Simulation summary

crystal & space group & system & theory & result \\
\hline
Ta₈Co₂AlGa intermetallic & P422 & biaxial ε∥ = -3%, (001) plane & DFT (r2SCAN) & ε⊥ (normal to the (001) plane) 1.965 % \\
cesium calcium bismuth bromide CsCaBiBr₆ & P3̄1c & - & DFT (r2SCAN) & conduction-band effective mass 2.51 m_0 \\